We ran HSE06 ΔSCF on r2SCAN+rVV10 geometries on a surface Ga atom (bonded to 3 O, and to C of the adsorbate; 2.2 Å below the adsorbate-free surface's top heavy atom) beside intact adsorbed CO on amorphous InGaZnO4 with 6.9 OH per nm² (coverage 0.86 per nm²) (remark: its lab check passed, but had no case like this; one small patch, and a learned potential made the glass; the surface is metastable, as it has a lower form; at best metastable, as a reacted form is lower; a bond of the surface opens) and found that its Ga 2p3/2 CLS relative to the substrate component is 0.30 eV.